With HSE06 at r²SCAN's lattice, we obtain for the Cl–C complex (Cl_i–C_Si) in Si (charge +1, C1 symmetry, local vibrational mode: the highest of 3, mainly a stretch of Si-C) a harmonic wavenumber (64-site cell, one k-point) of 667 cm-1.

With HSE06 at r²SCAN's lattice, we obtain for the N–Ca complex (N_O–Ca_Hf) in monoclinic HfO2 (space group P2_1/c) (charge +1, at a 3-fold site of O, C1 symmetry, local vibrational mode: the only one, mainly a stretch of O-N) (remark: its lab check passed, but had no case like this) a harmonic wavenumber of 1483 cm-1.

Calculations on the band of the O-H stretch of OH bonded to Si (2 modes per cell) at the reacting site before the step O-H* + SiPh(OMe)3 → O-SiPh(OMe)2* + MeOH on a-SiO2 surface at a coverage of 4.1 OH/nm² (1.5 nm² cell) with rev-vdW-DF2 (remark: such values missed their lab check in r2SCAN+rVV10; one small patch, and a learned potential made the glass) yield a harmonic wavenumber (intensity-weighted mean) of 3716 cm-1.

With r²SCAN+rVV10, we obtain for the band of the O-H stretch of OH bonded to two Al (one mode per cell) at the reacting site after the step O-H* + Hf(MeCp)2Me(OMe) → O-Hf(MeCp)2(OMe)* + CH4 on hydroxylated (0001) surface of α-Al2O3 at a bridging OH coverage of 15.3 nm⁻² (1.4 nm² cell) (remark: such values missed their lab check in r2SCAN+rVV10; the product may have lower forms) a harmonic wavenumber of 3798 cm-1, an anharmonic wavenumber (Morse estimate) of 3610 cm-1 and a harmonic wavenumber with D in place of H of 2762 cm-1.

Calculations on gaseous AlOF (name: fluorooxoaluminium) with ωB97X-D3(BJ) yield a harmonic wavenumber (mode 1 of 4 in ascending order) of 215 cm-1, a harmonic wavenumber (mode 2 of 4 in ascending order) of 221 cm-1, a harmonic wavenumber (mode 3 of 4 in ascending order) of 754 cm-1 and a harmonic wavenumber (mode 4 of 4 in ascending order) of 1197 cm-1.

Calculations on Hf on In's site next to interstitial O in InGaZnO4 (space group P2/m) (Ga and Zn ordered in rows, charge +1, C1 but nearly Cs symmetry, local vibrational mode: the only one, mainly a stretch of O-O) with r2SCAN (remark: its lab check passed, but had no case like this) yield a harmonic wavenumber of 982 cm-1, a harmonic wavenumber (¹⁸O in place of ¹⁶O at the defect's O) of 957 cm-1 and a harmonic wavenumber (¹⁸O in place of ¹⁶O at an O 1.45 Å from the defect's O) of 953 cm-1.

Calculations on the H–Al complex (H_i–Al_Si) in HfSiO4 (space group I4_1/amd) (charge 0, C1 symmetry, local vibrational mode: the 4th highest of 4, mostly of atoms other than the defect's H, in a phonon gap) with r2SCAN (remark: its lab check passed, but had no case like this; may lie within the host's longitudinal optical band) yield a harmonic wavenumber of 716 cm-1 and a harmonic wavenumber (D in place of the defect's H) of 707 cm-1.

Calculations on the H–Y complex (H_i–Y_Hf) in ordered Hf0.5Zr0.5O2 (space group Pc) (polar orthorhombic phase, Hf and Zr in alternate (001) planes, charge 0, C1 symmetry, local vibrational mode: the 2nd highest of 2, a bend or wag of H across its bond to O) with r2SCAN yield a harmonic wavenumber of 955 cm-1 and a harmonic wavenumber (¹⁸O in place of ¹⁶O at an O 0.97 Å from the defect's H) of 953 cm-1.

Calculations on a gain peak (mostly the symmetric N-H stretch of weakly hydrogen-bonded NH2 bonded to Al) in the infrared difference spectrum (after less before, reacting groups only, field normal to the surface, 20 cm-1 line width) of the step N-H* + HfCl4 → N-HfCl3* + HCl on AlN(10-10) slab with a single H adsorbed on every top-layer N and a single NH2 on every top-layer Al (0.9 nm² cell) with r²SCAN+rVV10 (remark: noisy force constants; the product may have lower forms) yield a harmonic wavenumber of 3477 cm-1.

Calculations on the band of the twist of NH2 bonded to two Si (mixed with the Mo-N stretch of N bonded to Mo and Si; the higher in wavenumber of 2 such; one mode per cell) at the reacting site after the step N-MoF5* + N2H4 → N-MoF4(NHNH2)* + HF (earlier: MoF6 binds at N-H and loses F as HF; one surface proton had also moved) on (0001)-oriented β-Si3N4 with 6.0 NH2 and 6.0 NH surface species per nm² (1.5 nm² cell) with rev-vdW-DF2 (remark: such values missed their lab check in r2SCAN+rVV10; the product may have lower forms) yield a harmonic wavenumber of 1109 cm-1.

With r2SCAN, we obtain for the N–N complex (N_O–N_O) in monoclinic ZrO2 (space group P2_1/c) (charge +3, at a 3-fold site of O, C1 symmetry, local vibrational mode: the only one, mainly a stretch of N-N) (remark: its lab check passed, but had no case like this) a harmonic wavenumber of 1898 cm-1 and a harmonic wavenumber (¹⁵N in place of ¹⁴N at both of the defect's N) of 1834 cm-1.

With ωB97X-D3(BJ), we obtain for gaseous SnF2I⁺ (singlet, cation of: difluoroiodotin) a harmonic wavenumber (mode 1 of 6 in ascending order) of 88 cm-1, a harmonic wavenumber (mode 2 of 6 in ascending order) of 124 cm-1, a harmonic wavenumber (mode 3 of 6 in ascending order) of 170 cm-1, a harmonic wavenumber (mode 4 of 6 in ascending order) of 261 cm-1, a harmonic wavenumber (mode 5 of 6 in ascending order) of 719 cm-1 and a harmonic wavenumber (mode 6 of 6 in ascending order) of 727 cm-1.